First-principles data

[MACE-MPA-0 (machine-learned potential)] Na12Hg2CuAgO8 (Amm2) (remark: without LO-TO splitting): highest zone-center phonon frequency = 589 cm-1
[PET-OMat-S (machine-learned potential)] CdHgBe2S4 (P3m1) (remark: without LO-TO splitting): highest zone-center phonon frequency = 606 cm-1